Q: What does ωB97M-V//r2SCAN+rVV10 give for the reaction Ru(PhEt)(Et-chd) → Ru(PhEt)* + Et-chd (Ru(PhEt)(Et-chd) = (1-ethyl-1,4-cyclohexadiene)(ethylbenzene)ruthenium) on OH- and NH-terminated β-Si<sub>3</sub>N<sub>4</sub>(0001) (6.0 OH/nm², 6.0 NH/nm²) (1.50 nm² supercell) (remark: r2SCAN+rVV10 missed its lab check on barriers; a lower path may exist; from a constrained structure, not a true saddle; the slab has a lower form)?
A: The ΔE‡ (from the adsorbed state) is 2.73 eV and the ΔE‡ relative to the separated reactants is 1.71 eV.

Task: estimate the r2SCAN+rVV10 result for the reaction GeCl4(g) → GeCl3* + Cl* (dissociative adsorption) at two bonded surface atoms (bare Si and bare Si) on Si(110) with H termination away from the reaction site (1.25 nm² surface cell) (remark: this method missed its lab check on barriers).
Answer: transition-state energy relative to the adsorbed state 0.09 eV, ΔE<sub>TS</sub> with reactants at infinite separation as reference -0.29 eV, barrier for the reverse reaction 2.70 eV and max(E<sub>j</sub> − E<sub>i</sub>) over all states i and later states j of the reaction path 0.09 eV

Q: What does HSE06-D3(BJ)//r2SCAN+rVV10 give for the reaction O-H* + O-SiMe2(NMe2)* → (O)2SiMe2* + HNMe2 (later ligand exchange; following O-H* + SiMe2(NMe2)2 → O-SiMe2(NMe2)* + HNMe2; the grafted Si is bonded to one O of the surface) on amorphous SiO<sub>2</sub> with 4.1×10¹⁴ OH/cm² (1.45 nm² surface cell) (remark: r2SCAN+rVV10 missed its lab check on barriers; a lower path may exist; one patch of a glass that a learned potential made)?
A: The activation energy barrier (E<sub>a</sub>) is 0.92 eV and the E<sub>a</sub>,rev (from adsorbed products) is 1.00 eV.

Q: What does rev-vdW-DF2//r2SCAN+rVV10 give for the reaction O-H* + SiMe3(NMe2) → O-SiMe3* + HNMe2 (SiMe3(NMe2) = (dimethylamino)trimethylsilane) on amorphous Al<sub>2</sub>O<sub>3</sub> with 7.2 OH per 100 Å² of surface (1.11 nm² supercell) (remark: r2SCAN+rVV10 missed its lab check on barriers; a higher saddle may lie on the way; one patch of a glass that a learned potential made; the saddle may be that of another motion; the slab has a lower form)?
A: The ΔE‡ (from the adsorbed state) is 0.74 eV and the ΔE‡ relative to the separated reactants is -0.30 eV.

Q: What does r2SCAN+rVV10 give for the reaction SiH3CH3(g) → SiH3* + CH3* (dissociative adsorption; SiH3 goes to the Ge atom and CH3 to the Si atom) at the two atoms of one dimer (bare Si and bare Ge) on otherwise hydrogen-covered silicon (001)-(2×1) surface (2.36 nm² surface cell) (remark: this method missed its lab check on barriers)?
A: The transition-state energy relative to the adsorbed state is 1.37 eV, the ΔE<sub>TS</sub> with reactants at infinite separation as reference is 0.82 eV, the barrier for the reverse reaction is 3.00 eV and the max(E<sub>j</sub> − E<sub>i</sub>) over all states i and later states j of the reaction path is 1.37 eV.

Task: estimate the optB88-vdW//r2SCAN+rVV10 result for the reaction WF6 → WF5* + F* at a full inhibitor layer of butanethiol (bound by BuSH → C4H9S* + ½ H2; 5.6 per nm²) on bare TiN(100) (1.78 nm² cell) (remark: not checked against measurements; an unconfirmed saddle; its electronic state is in doubt; other bonds change too; the inhibitors move aside, over an unknown barrier; the reference layer relaxed to a lower form).
Answer: ΔE‡ (from the adsorbed state) 1.97 eV

Task: estimate the HSE06-D3(BJ)//r2SCAN+rVV10 result for the reaction OH* + aniline → NHPh* + H2O (surface group's replacement) on hydroxylated (-111) surface of monoclinic HfO<sub>2</sub>, bearing 2.3 terminal and 2.3 bridging OH groups per square nanometre (1.31 nm² surface cell) (remark: not checked against measurements; a higher saddle may lie on the way; the barrier may be largely the molecule's release from another site).
Answer: transition-state energy relative to the adsorbed state 1.07 eV, ΔE<sub>TS</sub> with reactants at infinite separation as reference -0.60 eV, E<sub>a</sub>,rev (from adsorbed products) 0.47 eV and E<sub>a</sub>,overall incl. desorption (largest energy increase from any state to a later one) 1.69 eV